Simulation summary

Formula & Space group & Case & Functional & Remark & Smallest-magnitude principal value of the ²⁷Al hyperfine tensor [MHz] & ²⁷Al principal hyperfine constant A$_{ii}$ (middle in magnitude) [MHz] & Largest-magnitude principal value of the ²⁷Al hyperfine tensor [MHz] \\
\hline
alpha-Al2O3 & R-3c & Cl on O's site next to Cl on O's site, charge +1, spin 1/2, about C1 symmetry, nucleus: Al with 3 O at 1.78 to 1.80 Å, part of the defect and with the most spin & HSE06 & this charge is never the stable one; the isotropic part lacks core polarization & 1068 & 1068 & 1187 \\
w-AlN & - & Zn–Zn defect pair (Zn$_{Al}$–Zn$_{Al}$), charge 0, spin 1, about Cs symmetry, nucleus: Al with 4 N at 1.87 to 1.90 Å, 4.38 Å from the atom with the most spin, mean of 2 alike & HSE06 & sensitive to the k-mesh; the isotropic part lacks core polarization & -11.2 & -12.7 & -13.0 \\